First-principles data

According to HSE06, MoSrSbO6 [P-31c, trigonal] has a sizes of the largest moments within atomic spheres (Mo) of 0.54 μB.
At the HSE06 level, UBa2O4 [Pbam, orthorhombic] shows a sizes of the largest moments within atomic spheres (U) of 1.62 μB.
At the HSE06 level, ThNa2KF8 [I-4m2, tetragonal] shows a sizes of the largest moments within atomic spheres (F) of 0.13 μB.
According to HSE06, Cr2EuF12 [P-1, triclinic] has a sizes of the largest moments within atomic spheres (Eu) of 5.90 μB and a sizes of the largest moments within atomic spheres (Cr) of 1.54 μB.
At the HSE06 level, Sr3CrTi2O9 [C2/m] shows a sizes of the largest moments within atomic spheres (Cr) of 1.66 μB.
According to HSE06, PtNiY2O6 [P21/c, monoclinic] has a sizes of the largest moments within atomic spheres (Ni) of 1.69 μB.
At the HSE06 level, RhPd3Na4O8 [C2/m, monoclinic] shows a sizes of the largest moments within atomic spheres (Rh) of 0.58 μB.
At the HSE06 level, murdochite-type MnNi6O8 [Fm-3m, cubic] shows a sizes of the largest moments within atomic spheres (Mn) of 2.68 μB and a sizes of the largest moments within atomic spheres (Ni) of 1.69 μB.
At the HSE06 level, MnCs3F7 [P4/mbm, tetragonal] shows a sizes of the largest moments within atomic spheres (Mn) of 2.54 μB.
At the HSE06 level, NaFe3S2O14H6 [C2, monoclinic] shows a sizes of the largest moments within atomic spheres (Fe) of 4.08 μB.
At the HSE06 level, IrBa3O7 [P4/mbm, tetragonal] shows a sizes of the largest moments within atomic spheres (Ir) of 0.39 μB.
According to HSE06, Rh2CoGeO6 [R3, rhombohedral] has a sizes of the largest moments within atomic spheres (Co) of 2.58 μB.
At the HSE06 level, NiVKAs2 [I-4m2, tetragonal] shows a sizes of the largest moments within atomic spheres (V) of 1.18 μB.
At the HSE06 level, Ni2NaK3Cl9 [P-3m1, trigonal] shows a sizes of the largest moments within atomic spheres (Ni) of 1.53 μB.
According to HSE06, PaCo2TlO6 [Cmcm, orthorhombic] has a sizes of the largest moments within atomic spheres (Co) of 2.84 μB and a sizes of the largest moments within atomic spheres (O) of 0.23 μB.
At the HSE06 level, Ti4MgS8 [R-3m, rhombohedral] shows a sizes of the largest moments within atomic spheres (Ti) of 0.75 μB.
At the HSE06 level, CeAg2NaCl8 [P2/m, monoclinic] shows a sizes of the largest moments within atomic spheres (Ag) of 0.21 μB and a sizes of the largest moments within atomic spheres (Cl) of 0.16 μB.
According to HSE06, V2TaMnO8 [Cmmm, orthorhombic] has a sizes of the largest moments within atomic spheres (Mn) of 3.39 μB and a sizes of the largest moments within atomic spheres (V) of 0.85 μB.
At the HSE06 level, Li2MnVP2O8F2 [P-1, triclinic] shows a sizes of the largest moments within atomic spheres (Mn) of 3.37 μB and a sizes of the largest moments within atomic spheres (V) of 1.52 μB.
According to HSE06, Fe2La3P2N3 [I4/mmm, tetragonal] has a sizes of the largest moments within atomic spheres (Fe) of 2.19 μB.
At the HSE06 level, Fe2VP3O12 [C2/c, monoclinic] shows a sizes of the largest moments within atomic spheres (Fe) of 4.01 μB and a sizes of the largest moments within atomic spheres (V) of 1.60 μB.
According to HSE06, UCsO3 [Pm-3m, cubic] has a sizes of the largest moments within atomic spheres (U) of 0.93 μB.
At the HSE06 level, CaAgTiP3O12 [R3c, rhombohedral] shows a sizes of the largest moments within atomic spheres (Ag) of 0.89 μB and a sizes of the largest moments within atomic spheres (O) of 0.12 μB.
According to HSE06, NbFeLi4O6 [C2, monoclinic] has a sizes of the largest moments within atomic spheres (Fe) of 4.02 μB and a sizes of the largest moments within atomic spheres (O) of 0.12 μB.
According to HSE06, Ag(NO3)2 [P21/c] has a sizes of the largest moments within atomic spheres (Ag) of 0.52 μB.
At the HSE06 level, FeNa2F5 [C2/c, monoclinic] shows a sizes of the largest moments within atomic spheres (Fe) of 4.10 μB and a sizes of the largest moments within atomic spheres (F) of 0.10 μB.
According to HSE06, NaZnC2O6 [R-3, rhombohedral] has a sizes of the largest moments within atomic spheres (O) of 0.11 μB.
At the HSE06 level, V2NiCeO8 [P-3m1, trigonal] shows a sizes of the largest moments within atomic spheres (Ni) of 1.72 μB.
At the HSE06 level, TcSr2BaO6 [Pc, monoclinic] shows a sizes of the largest moments within atomic spheres (Tc) of 0.54 μB.
At the HSE06 level, CoZn2PoO6 [C2/c, monoclinic] shows a sizes of the largest moments within atomic spheres (Co) of 2.63 μB.
According to HSE06, CoMg2Na3O6 [C2/m, monoclinic] has a sizes of the largest moments within atomic spheres (Co) of 2.00 μB.
At the HSE06 level, CrSn2F6 [P-1] shows a sizes of the largest moments within atomic spheres (Cr) of 3.12 μB.